DFT results

| formula | space group | case | theory | remark | result |
|---|---|---|---|---|---|
| NiSi | Pnma | Ge on Si's site | r2SCAN meta-GGA | - | partial charge on germanium from Bader analysis 0.21 e; magnetic moment on the Ge atom 0.0 μB; relaxation volume 2.8 Å3; d_min(Ge-Ni) 2.31 Å; d_min(Ge-Si) 2.69 Å |
| amorphous In-Zn oxide (In:Zn = 5:1) | - | O atom (bonded to 3 In; to 4 In without the defect; 2.98 Å from the defect) at interstitial H (charge -1; as H on metal; nearest metals In at 1.8 Å, In at 2.6 Å, In at 2.7 Å, In at 3.0 Å and In at 3.1 Å) | LAK on r2SCAN geometries | such values missed their lab check; a learned potential made the glass; usually not the lowest form at this charge | ¹⁷O C_Q 3.23 MHz |